Q: What does DFT (PBEsol) give for Fe$_{2}$MnNi$_{2}$Pt (space group P4mm, tetragonal) (remark: not the ground state)?
A: The magnetization M is 1.74 μ_B/atom.

Measurements on Nb (Im-3m) find a work function of 4.37 eV (single crystal, (111) face, recommended from several methods).
Task: estimate the r2SCAN meta-GGA result for the (111) surface of Nb (space group Fd-3m) (6.6 Å film).
Answer: vacuum work function 4.42 eV

Q: What does HSE06 hybrid DFT give for a 2D slab of Br$_{6}$Tl$_{2}$Zr (space group R$\bar{3}$, rhombohedral) (2L)?
A: The conduction band minimum below the vacuum level is 3.70 eV.

Task: estimate the r2SCAN+D3(BJ)-ATM result for Se substituting for Te in MgHgTe2 (space group C2/c) (1 in 16).
Answer: computed largest energy gap near the Fermi level 1.613 eV and computed E$_{LUMO}$ − E$_{HOMO}$ 1.613 eV

Q: What does TM give for a neutral selenium monovacancy (next to 1 Hf and 2 Zr) in Hf$_{3}$S$_{4}$Se$_{4}$Zr (space group P2/m, monoclinic) (24-atom host supercell) (remark: doubtful: the moment doesn't fit the electron count, so bands are partly filled on this k-mesh)?
A: The cell spin magnetic moment is 1.692 μ_B and the largest local spin magnetic moment μ$_{spin}$ is 0.262 μ_B.

Q: What does r2SCAN meta-GGA give for a neutral Pd-on-Sn antisite (8-fold site) in BaPdSn3 (space group I4mm) (25-atom cell)?
A: The mean outward relaxation of the nearest neighbours around the defect is 0.050 angstrom and the greatest distance moved by any host atom is 0.195 angstrom.

Task: estimate the DFT (PBEsol) result for In$_{2}$MgSc$_{3}$ (space group P$\bar{3}$m1, trigonal).
Answer: volume 21.7 Å³ per atom

Q: What does r2SCAN+SOC give for Cd substituting for Zn in Ca2MgZn3 (space group R-3m) (1 in 12)?
A: The electronic DOS in a window of about ±0.4 eV centered on the Fermi energy is 0.546 states/eV per atom.

Q: What does SOGGA give for a neutral Ru vacancy in BaRuRhP2 (space group I-4m2) (25-atom cell, from the pure elements) (remark: doubtful: it includes the strain energy of another functional's geometry)?
A: The ΔE$_{f}$ is 2.30 eV.

Task: estimate the MACE-MPA-0 (machine-learned potential) result for neutral palladium on the gold site in AuPd$_{6}$Zn (space group P4/mmm, tetragonal) (32-atom cell, μ$_{i}$ = μ$_{i}$(pure element)).
Answer: ΔE$_{f}$ 0.18 eV

Task: estimate the r2SCAN meta-GGA result for a neutral cadmium monovacancy (site 2 of 3) in Cd$_{3}$Ga$_{2}$GeO$_{8}$ (space group Cm, monoclinic) (28-atom host supercell).
Answer: cell spin magnetic moment 2 μ_B and largest local spin magnetic moment μ$_{spin}$ 0.662 μ_B

Q: What does r2SCAN meta-GGA give for a (100) slab of PtTa$_{4}$ (space group I4/m, tetragonal) (thickness t = 7.1 Å)?
A: The electronic DOS in a window of about ±0.2 eV centered on the Fermi energy is 0.799 states/eV per atom.